Computed values

A surface Mo atom (bonded to O and 10 Mo, and to Cl of the adsorbate; 1.1 Å below the adsorbate-free surface's top heavy atom; one of 3 alike) beside the adsorbed product of the step HfCl4 → HfCl3* + Cl* on (110) surface of molybdenum with a 2×1 superstructure of oxygen in threefold hollows at half-monolayer coverage (surface concentration Γ = 0.89 nm⁻²) was studied in r2SCAN on r2SCAN+rVV10 geometries (remark: the product may have lower forms), where its Bader effective charge of molybdenum in the ground state equals 0.51 e, its Q$_{Bader}$ of Mo (final state, incl. core-hole charge) equals 0.06 e and its spread of initial-state Mo 3d5/2 binding-energy shifts over like sites (maximum minus minimum) equals 0.14 eV.